Relaxed structures from a DFT study of atomic N adsorbed on α-cristobalite SiO2(101) with 4.9 Si-H per nm²

They can include metastable forms and reference structures, such as a clean host or a free molecule. Learned potentials proposed many of the starting structures, and made any amorphous part.

A slab (H16NO56Si32, net moment 1 μB), relaxed in r2SCAN+rVV10 with the first 40 atoms held:
105
Lattice="12.8567 0 0 -2.0524 12.6918 0 0 0 25" pbc="T T F"
H 7.08 2.814 5
H 3.353 5.987 5
H -0.375 9.16 5
H 8.755 12.333 5
H 1.73 0.184 5.474
H 10.859 3.357 5.474
H 7.132 6.53 5.474
H 3.405 9.703 5.474
O 5.86 1.102 6.332
O 2.133 4.275 6.332
O 11.262 7.448 6.332
O 7.535 10.621 6.332
Si 6.589 2.542 6.355
Si 2.862 5.715 6.355
Si -0.866 8.888 6.355
Si 8.264 12.061 6.355
Si 2.254 0.294 6.843
O 9.267 0.518 6.773
Si 11.383 3.467 6.843
O 5.539 3.691 6.773
Si 7.656 6.64 6.843
O 1.812 6.864 6.773
Si 3.929 9.813 6.843
O 10.941 10.037 6.773
O 0 2.816 6.898
O 9.129 5.989 6.898
O 5.402 9.162 6.898
O 1.675 12.335 6.898
Si 5.232 0.017 7.345
O 2.383 1.84 7.29
Si 1.505 3.19 7.345
O 11.512 5.013 7.29
Si 10.634 6.363 7.345
O 7.785 8.186 7.29
Si 6.907 9.536 7.345
O 4.058 11.358 7.29
O 7.806 2.577 7.414
O 4.078 5.75 7.414
O 0.351 8.923 7.414
O 9.48 12.096 7.414
Si 9.104 1.719 7.845
Si 5.376 4.892 7.845
Si 1.649 8.065 7.845
Si 10.779 11.238 7.844
O 10.408 2.673 7.866
O 6.68 5.846 7.865
O 2.953 9.019 7.864
O -0.774 12.193 7.865
O 5.256 0.645 8.834
O 1.538 3.818 8.835
O 10.665 6.99 8.835
O 6.95 10.159 8.836
O 8.899 1.128 9.332
O 5.173 4.3 9.33
O 1.447 7.472 9.331
O 10.576 10.646 9.33
Si 4.702 0.386 10.326
O 0.216 2.121 10.322
Si 0.969 3.551 10.319
O 9.341 5.295 10.325
Si 10.098 6.723 10.32
O 5.615 8.471 10.328
Si 6.377 9.894 10.318
O 1.91 11.644 10.357
O 3.663 1.551 10.733
O -0.071 4.717 10.723
O 9.061 7.892 10.727
O 5.344 11.075 10.7
Si 9.505 1.288 10.822
Si 5.775 4.464 10.821
Si 2.049 7.633 10.822
Si -1.671 10.807 10.818
O 10.971 0.619 10.906
O 7.24 3.791 10.909
O 3.515 6.962 10.907
O -0.204 10.142 10.9
O 9.65 2.842 11.245
O 5.928 6.019 11.238
O 2.198 9.184 11.244
O -1.528 12.361 11.24
Si 12.482 1.011 11.342
Si 8.749 4.184 11.346
Si 5.023 7.358 11.347
O 5.927 0.444 11.38
O 2.167 3.581 11.404
O 11.298 6.751 11.403
O 7.571 9.926 11.409
Si 1.303 10.528 11.365
O 8.518 0.523 11.846
Si 3.487 2.739 11.827
O 4.78 3.711 11.843
Si -0.24 5.903 11.821
O 1.055 6.87 11.839
Si 8.894 9.08 11.821
O 10.189 10.048 11.837
Si 5.163 12.254 11.797
H 12.524 1.524 12.72
H 8.794 4.697 12.723
H 5.069 7.868 12.726
H 1.322 11.026 12.746
H 3.308 2.194 13.176
H -0.421 5.354 13.169
H 8.716 8.536 13.172
N 4.815 11.49 13.31
H 5.598 11.433 13.962

A slab (H16NO56Si32, net moment 1 μB), relaxed in r2SCAN+rVV10 with the first 40 atoms held:
105
Lattice="12.8567 0 0 -2.0524 12.6918 0 0 0 25" pbc="T T F"
H 7.08 2.814 5
H 3.353 5.987 5
H -0.375 9.16 5
H 8.755 12.333 5
H 1.73 0.184 5.474
H 10.859 3.357 5.474
H 7.132 6.53 5.474
H 3.405 9.703 5.474
O 5.86 1.102 6.332
O 2.133 4.275 6.332
O 11.262 7.448 6.332
O 7.535 10.621 6.332
Si 6.589 2.542 6.355
Si 2.862 5.715 6.355
Si -0.866 8.888 6.355
Si 8.264 12.061 6.355
Si 2.254 0.294 6.843
O 9.267 0.518 6.773
Si 11.383 3.467 6.843
O 5.539 3.691 6.773
Si 7.656 6.64 6.843
O 1.812 6.864 6.773
Si 3.929 9.813 6.843
O 10.941 10.037 6.773
O 0 2.816 6.898
O 9.129 5.989 6.898
O 5.402 9.162 6.898
O 1.675 12.335 6.898
Si 5.232 0.017 7.345
O 2.383 1.84 7.29
Si 1.505 3.19 7.345
O 11.512 5.013 7.29
Si 10.634 6.363 7.345
O 7.785 8.186 7.29
Si 6.907 9.536 7.345
O 4.058 11.358 7.29
O 7.806 2.577 7.414
O 4.078 5.75 7.414
O 0.351 8.923 7.414
O 9.48 12.096 7.414
Si 5.377 4.893 7.845
Si 1.649 8.065 7.845
Si 10.78 11.239 7.845
Si 9.101 1.716 7.852
O 10.407 2.67 7.863
O 6.679 5.849 7.864
O 2.954 9.02 7.864
O -0.772 12.192 7.865
O 5.265 0.661 8.827
O 1.525 3.814 8.836
O 10.672 6.998 8.831
O 6.94 10.143 8.84
O 8.89 1.133 9.343
O 5.178 4.301 9.33
O 1.449 7.475 9.331
O 10.584 10.658 9.337
Si 4.671 0.481 10.311
O 0.109 2.173 10.317
Si 0.908 3.579 10.306
O 9.245 5.382 10.309
Si 10.072 6.769 10.309
Si 6.412 9.863 10.331
O 5.638 8.458 10.41
O 1.987 11.695 10.426
O 3.54 1.602 10.604
O 5.376 11.126 10.627
O -0.105 4.779 10.674
O 9.075 7.976 10.69
Si 9.462 1.363 10.837
Si 5.744 4.452 10.836
Si 2.035 7.652 10.827
Si -1.664 10.862 10.822
O 3.499 6.98 10.936
O -0.179 10.24 10.906
O 10.898 0.641 10.991
O 7.214 3.789 10.956
O 9.679 2.939 11.145
O 2.191 9.206 11.231
O -1.566 12.424 11.222
Si 8.728 4.236 11.328
O 5.892 5.999 11.278
O 5.819 0.746 11.416
Si 12.422 1.056 11.36
O 2.083 3.599 11.419
O 11.252 6.769 11.414
Si 5.004 7.347 11.411
O 7.609 9.983 11.399
Si 1.334 10.567 11.385
Si 3.409 2.734 11.77
O 4.714 3.691 11.816
Si -0.271 5.932 11.806
O 1.018 6.91 11.837
Si 8.922 9.131 11.822
O 8.436 0.772 11.931
O 10.224 10.09 11.857
N 5.046 11.077 11.99
Si 7.008 0.127 12.32
H 12.513 1.571 12.734
H 8.808 4.722 12.714
H 5.039 7.826 12.797
H 1.362 11.024 12.783
H 3.256 2.119 13.093
H -0.436 5.353 13.143
H 8.739 8.558 13.158
H 6.741 0.346 13.747

A slab (H16NO56Si32, net moment 1 μB), relaxed in r2SCAN+rVV10 with the first 40 atoms held:
105
Lattice="12.8567 0 0 -2.0524 12.6918 0 0 0 25" pbc="T T F"
H 7.08 2.814 5
H 3.353 5.987 5
H -0.375 9.16 5
H 8.755 12.333 5
H 1.73 0.184 5.474
H 10.859 3.357 5.474
H 7.132 6.53 5.474
H 3.405 9.703 5.474
O 5.86 1.102 6.332
O 2.133 4.275 6.332
O 11.262 7.448 6.332
O 7.535 10.621 6.332
Si 6.589 2.542 6.355
Si 2.862 5.715 6.355
Si -0.866 8.888 6.355
Si 8.264 12.061 6.355
Si 2.254 0.294 6.843
O 9.267 0.518 6.773
Si 11.383 3.467 6.843
O 5.539 3.691 6.773
Si 7.656 6.64 6.843
O 1.812 6.864 6.773
Si 3.929 9.813 6.843
O 10.941 10.037 6.773
O 0 2.816 6.898
O 9.129 5.989 6.898
O 5.402 9.162 6.898
O 1.675 12.335 6.898
Si 5.232 0.017 7.345
O 2.383 1.84 7.29
Si 1.505 3.19 7.345
O 11.512 5.013 7.29
Si 10.634 6.363 7.345
O 7.785 8.186 7.29
Si 6.907 9.536 7.345
O 4.058 11.358 7.29
O 7.806 2.577 7.414
O 4.078 5.75 7.414
O 0.351 8.923 7.414
O 9.48 12.096 7.414
Si 9.104 1.719 7.845
Si 5.376 4.893 7.843
Si 1.649 8.065 7.845
Si 10.778 11.238 7.845
O 10.408 2.673 7.866
O 6.681 5.846 7.866
O 2.953 9.019 7.865
O -0.774 12.192 7.865
O 5.267 0.642 8.836
O 1.536 3.816 8.836
O 10.666 6.996 8.831
O 6.941 10.16 8.836
O 8.901 1.126 9.331
O 5.168 4.301 9.329
O 1.448 7.467 9.329
O 10.575 10.643 9.33
Si 4.708 0.358 10.322
O 0.241 2.1 10.326
Si 0.982 3.537 10.325
O 9.37 5.278 10.306
Si 10.119 6.713 10.321
O 5.647 8.439 10.323
Si 6.386 9.877 10.323
O 1.912 11.615 10.319
O 3.664 1.516 10.739
O -0.063 4.69 10.747
O 9.066 7.861 10.744
O 5.338 11.031 10.741
Si 9.51 1.273 10.82
Si 5.788 4.441 10.813
Si 2.059 7.614 10.818
Si -1.669 10.792 10.819
O 10.98 0.613 10.894
O 7.258 3.776 10.873
O 3.53 6.95 10.887
O -0.201 10.125 10.891
O 2.206 9.166 11.247
Si 12.489 0.997 11.345
O 9.649 2.825 11.255
Si 8.765 4.174 11.323
O 5.935 5.99 11.262
Si 5.036 7.337 11.34
Si 1.307 10.511 11.339
O -1.525 12.343 11.251
O 5.913 0.388 11.399
O 2.195 3.57 11.394
O 11.332 6.754 11.382
O 7.591 9.911 11.4
O 8.525 0.5 11.836
Si 3.502 2.713 11.824
O 4.81 3.667 11.836
Si -0.23 5.889 11.834
O 1.081 6.842 11.839
Si 8.903 9.06 11.828
O 10.203 10.021 11.838
Si 5.173 12.229 11.827
H 12.523 1.511 12.722
H 5.069 7.855 12.717
H 1.343 11.028 12.715
N 8.953 4.841 12.91
H 3.317 2.179 13.177
H -0.416 5.362 13.187
H 8.717 8.524 13.181
H 4.991 11.694 13.179
H 8.109 5.197 13.359

A slab (H16NO56Si32, net moment 1 μB), relaxed in r2SCAN+rVV10 with the first 40 atoms held:
105
Lattice="12.8567 0 0 -2.0524 12.6918 0 0 0 25" pbc="T T F"
H 7.08 2.814 5
H 3.353 5.987 5
H -0.375 9.16 5
H 8.755 12.333 5
H 1.73 0.184 5.474
H 10.859 3.357 5.474
H 7.132 6.53 5.474
H 3.405 9.703 5.474
O 5.86 1.102 6.332
O 2.133 4.275 6.332
O 11.262 7.448 6.332
O 7.535 10.621 6.332
Si 6.589 2.542 6.355
Si 2.862 5.715 6.355
Si -0.866 8.888 6.355
Si 8.264 12.061 6.355
Si 2.254 0.294 6.843
O 9.267 0.518 6.773
Si 11.383 3.467 6.843
O 5.539 3.691 6.773
Si 7.656 6.64 6.843
O 1.812 6.864 6.773
Si 3.929 9.813 6.843
O 10.941 10.037 6.773
O 0 2.816 6.898
O 9.129 5.989 6.898
O 5.402 9.162 6.898
O 1.675 12.335 6.898
Si 5.232 0.017 7.345
O 2.383 1.84 7.29
Si 1.505 3.19 7.345
O 11.512 5.013 7.29
Si 10.634 6.363 7.345
O 7.785 8.186 7.29
Si 6.907 9.536 7.345
O 4.058 11.358 7.29
O 7.806 2.577 7.414
O 4.078 5.75 7.414
O 0.351 8.923 7.414
O 9.48 12.096 7.414
Si 9.104 1.719 7.845
Si 5.376 4.892 7.845
Si 1.649 8.065 7.845
Si 10.779 11.238 7.844
O 10.408 2.673 7.865
O 6.68 5.846 7.865
O 2.953 9.019 7.864
O -0.774 12.192 7.865
O 5.256 0.644 8.834
O 1.538 3.818 8.835
O 10.665 6.99 8.835
O 6.95 10.159 8.836
O 8.9 1.128 9.332
O 5.173 4.3 9.33
O 1.447 7.472 9.331
O 10.576 10.646 9.33
Si 4.702 0.386 10.326
O 0.215 2.122 10.322
Si 0.969 3.551 10.319
O 9.341 5.296 10.326
Si 10.098 6.723 10.32
O 5.614 8.471 10.328
Si 6.376 9.893 10.318
O 1.909 11.644 10.356
O 3.663 1.551 10.733
O -0.071 4.717 10.723
O 9.061 7.893 10.726
O 5.343 11.074 10.7
Si 9.505 1.289 10.822
Si 5.775 4.463 10.821
Si 2.049 7.633 10.822
Si -1.671 10.807 10.818
O 10.97 0.619 10.907
O 7.24 3.791 10.909
O 3.515 6.962 10.908
O -0.204 10.142 10.901
O 9.651 2.843 11.244
O 5.928 6.018 11.238
O 2.198 9.185 11.244
O -1.528 12.362 11.24
Si 12.481 1.011 11.343
Si 8.749 4.185 11.346
Si 5.023 7.357 11.347
O 5.926 0.441 11.381
O 2.167 3.581 11.404
O 11.297 6.751 11.403
O 7.57 9.925 11.41
Si 1.303 10.528 11.365
O 8.517 0.525 11.845
Si 3.487 2.738 11.827
O 4.78 3.71 11.843
Si -0.241 5.903 11.821
O 1.055 6.871 11.839
Si 8.894 9.08 11.822
O 10.188 10.049 11.837
Si 5.163 12.254 11.797
H 12.525 1.524 12.721
H 8.794 4.697 12.724
H 5.069 7.868 12.725
H 1.323 11.026 12.746
H 3.307 2.194 13.176
H -0.421 5.354 13.169
H 8.717 8.536 13.172
N 4.822 11.491 13.312
H 5.623 11.387 13.937

A slab (H16NO56Si32, net moment 3 μB), relaxed in r2SCAN+rVV10 with the first 40 atoms held:
105
Lattice="12.8567 0 0 -2.0524 12.6918 0 0 0 25" pbc="T T F"
H 7.08 2.814 5
H 3.353 5.987 5
H -0.375 9.16 5
H 8.755 12.333 5
H 1.73 0.184 5.474
H 10.859 3.357 5.474
H 7.132 6.53 5.474
H 3.405 9.703 5.474
O 5.86 1.102 6.332
O 2.133 4.275 6.332
O 11.262 7.448 6.332
O 7.535 10.621 6.332
Si 6.589 2.542 6.355
Si 2.862 5.715 6.355
Si -0.866 8.888 6.355
Si 8.264 12.061 6.355
Si 2.254 0.294 6.843
O 9.267 0.518 6.773
Si 11.383 3.467 6.843
O 5.539 3.691 6.773
Si 7.656 6.64 6.843
O 1.812 6.864 6.773
Si 3.929 9.813 6.843
O 10.941 10.037 6.773
O 0 2.816 6.898
O 9.129 5.989 6.898
O 5.402 9.162 6.898
O 1.675 12.335 6.898
Si 5.232 0.017 7.345
O 2.383 1.84 7.29
Si 1.505 3.19 7.345
O 11.512 5.013 7.29
Si 10.634 6.363 7.345
O 7.785 8.186 7.29
Si 6.907 9.536 7.345
O 4.058 11.358 7.29
O 7.806 2.577 7.414
O 4.078 5.75 7.414
O 0.351 8.923 7.414
O 9.48 12.096 7.414
Si 9.104 1.719 7.845
Si 5.376 4.892 7.844
Si 1.65 8.065 7.844
Si 10.778 11.238 7.844
O 10.408 2.673 7.865
O 6.68 5.846 7.865
O 2.953 9.02 7.865
O -0.774 12.192 7.865
O 5.265 0.643 8.835
O 1.537 3.816 8.836
O 10.666 6.989 8.836
O 6.94 10.163 8.835
O 8.899 1.125 9.329
O 5.172 4.298 9.329
O 1.45 7.467 9.328
O 10.574 10.645 9.329
Si 4.696 0.374 10.32
O 0.216 2.116 10.324
Si 0.97 3.546 10.321
O 9.344 5.287 10.32
Si 10.097 6.717 10.32
O 5.615 8.461 10.316
Si 6.37 9.89 10.319
O 1.885 11.639 10.322
O 3.661 1.543 10.727
O -0.069 4.712 10.728
O 9.059 7.883 10.727
O 5.332 11.057 10.726
Si 9.503 1.282 10.82
Si 5.777 4.456 10.819
Si 2.051 7.63 10.819
Si -1.68 10.801 10.82
O 10.969 0.613 10.904
O 7.242 3.784 10.903
O 3.516 6.96 10.916
O -0.214 10.131 10.906
O 9.652 2.836 11.242
O 5.928 6.011 11.238
O 2.199 9.187 11.23
O -1.53 12.355 11.243
Si 12.478 1.006 11.343
Si 8.751 4.178 11.341
Si 5.029 7.353 11.343
Si 1.296 10.526 11.341
O 5.896 0.399 11.403
O 2.17 3.575 11.403
O 11.296 6.744 11.404
O 7.569 9.915 11.403
O 8.51 0.521 11.838
Si 3.489 2.73 11.823
O 4.783 3.7 11.839
Si -0.24 5.901 11.822
O 1.052 6.873 11.835
Si 8.888 9.071 11.822
O 10.183 10.041 11.837
Si 5.162 12.244 11.822
H 12.52 1.519 12.721
H 8.793 4.692 12.718
H 5.084 7.869 12.718
H 1.342 11.034 12.72
H 3.31 2.183 13.172
H -0.415 5.356 13.173
H 8.711 8.525 13.171
H 4.983 11.697 13.171
N 2.576 8.29 14.254
